When the reaction SiH2Cl2(g) → SiHCl2* + H* (dissociative adsorption) at the two atoms of one dimer (bare Si and bare Si) on biaxially strained (−3.0%) clean Si(001)-(2×1) (2.22 nm² simulation cell) is calculated with RPBE//r2SCAN+rVV10 (remark: r2SCAN+rVV10 missed its lab check on barriers), the activation barrier (from the adsorbed state) is 0.25 eV, the transition-state energy (relative to the separated reactants) is 0.44 eV, the reverse barrier is 2.00 eV and the overall barrier (largest rise from any state to a later one) is 0.44 eV.
We ran rev-vdW-DF2//r2SCAN+rVV10 on the reaction O-H* + SiMe3(NHSiMe3) → O-SiMe2(NHSiMe3)* + CH4 (first ligand exchange) on amorphous SiO2 with 4.1 OH per nm² (1.45 nm² cell) (remark: r2SCAN+rVV10 missed its lab check on barriers; one patch of a glass that a learned potential made) and found that its activation barrier (from the adsorbed state) is 1.46 eV, its transition-state energy (relative to the separated reactants) is 0.27 eV, its reverse barrier (from the adsorbed products) is 2.29 eV and its overall barrier (largest rise from any state to a later one, desorption included) is 1.46 eV.